DFT results

Co(CH2CHCH2)(CO)3 adsorbed on Co/Si-terminated CoSi(100) precovered with 5.1 I per nm², 1.56 nm² cell by RPBE//rev-vdW-DF2 (remark: the same calculation in rev-vdW-DF2 missed its lab check on clean surfaces; an adsorbed state may be short-lived; it binds differently on the clean surface) → change in adsorption energy from the clean surface (positive if weaker) 0.35 eV
MoO2Cl2 adsorbed on Mo(110) precovered with 3.6 C2H5 per nm², 1.12 nm² cell by rev-vdW-DF2 (remark: this method missed its lab check on clean surfaces; the layer rearranges into a higher form than its reference, and a lower one may exist; it may split as it lands) → change in adsorption energy from the clean surface (positive if weaker) 0.38 eV
Ni(acac)2 adsorbed on Ni/Si-terminated NiSi(111) precovered with 2.6 H per nm², 1.54 nm² cell, acac: acetylacetonate by rev-vdW-DF2 (remark: this method missed its lab check on clean surfaces; it binds differently on the clean surface) → change in adsorption energy from the clean surface (positive if weaker) -0.02 eV
Al(C2H5)3/Al3Ta(110) (Al-terminated, Al precoverage 17.2 nm⁻²), 1.4 nm² cell by rev-vdW-DF2 (remark: this method missed its lab check on clean surfaces; an adsorbed state may be short-lived; it may split as it lands) → change in adsorption energy from the clean surface (positive if weaker) 0.46 eV
SiH3SiH2 adsorbed on Ni-terminated δ-Ni2Si(100) (axes b < a < c) precovered with 2.9 CH2CHCH2 per nm², 1.05 nm² cell by RPBE//rev-vdW-DF2 (remark: the same calculation in rev-vdW-DF2 missed its lab check on clean surfaces; the layer rearranges into a higher form than its reference, and a lower one may exist; an adsorbate has partly split; a bond is so stretched that an adsorbate may be little more than its pieces) → change in adsorption energy from the clean surface (positive if weaker) 1.39 eV
SiH3SiHSiH3 adsorbed on the PF3-precovered Si-terminated CoSi2(111) surface (1.8 PF3/nm²), 1.12 nm² cell by RPBE//rev-vdW-DF2 (remark: the same calculation in rev-vdW-DF2 missed its lab check on clean surfaces; an adsorbed state may be short-lived; a bond is so stretched that an adsorbate may be little more than its pieces) → change in adsorption energy from the clean surface (positive if weaker) 0.52 eV
AlI3/IrAl(110) adsorption system (Al/Ir-terminated, 2.9 CH2CHCH2/nm² preadsorbed), 1.02 nm² cell by optB88-vdW//rev-vdW-DF2 (remark: the same calculation in rev-vdW-DF2 missed its lab check on clean surfaces; it may split as it lands) → change in adsorption energy from the clean surface (positive if weaker) 0.63 eV
NH3 on Ir(111) at an initial Cp coverage of 1.2 nm⁻², 1.61 nm² cell by RPBE//rev-vdW-DF2 (remark: the same calculation in rev-vdW-DF2 missed its lab check on clean surfaces; the clean surface's cell may differ in width) → change in adsorption energy from the clean surface (positive if weaker) 0.28 eV
CH3CH2I on the hfac-covered Rh(111) surface (1.3 hfac nm⁻²), 1.57 nm² cell, hfac: hexafluoroacetylacetonate by optB88-vdW//rev-vdW-DF2 (remark: the same calculation in rev-vdW-DF2 missed its lab check on clean surfaces; the clean surface's cell may differ in width) → change in adsorption energy from the clean surface (positive if weaker) -0.34 eV
Al(CH3)2 adsorbed on Al-terminated RuAl(100) precovered with 2.5 ethylcyclopentadienyl (EtCp) per nm², 1.61 nm² cell by rev-vdW-DF2 (remark: this method missed its lab check on clean surfaces; the layer rearranges into a higher form than its reference, and a lower one may exist; an adsorbed state may be short-lived; the search may have missed a lower arrangement of the layer; the clean surface's cell may differ in width) → change in adsorption energy from the clean surface (positive if weaker) 0.54 eV
TiI4 on Si-terminated C54 TiSi2(111) with preadsorbed CH3 (8.8 nm⁻²), 1.36 nm² cell by RPBE//rev-vdW-DF2 (remark: the same calculation in rev-vdW-DF2 missed its lab check on clean surfaces; the surface itself rearranges; an adsorbed state may be short-lived; may include a further rebuilding of the surface; it binds differently on the clean surface) → change in adsorption energy from the clean surface (positive if weaker) 0.00 eV
Ru/Si-terminated CsCl-type RuSi(110) precovered with 7.2 Cl per nm², with SiHCl3 adsorbed, 0.97 nm² cell by r²SCAN+rVV10//rev-vdW-DF2 (remark: the same calculation in rev-vdW-DF2 missed its lab check on clean surfaces; an adsorbed state may be short-lived; it may split as it lands; it binds differently on the clean surface) → change in adsorption energy from the clean surface (positive if weaker) 0.11 eV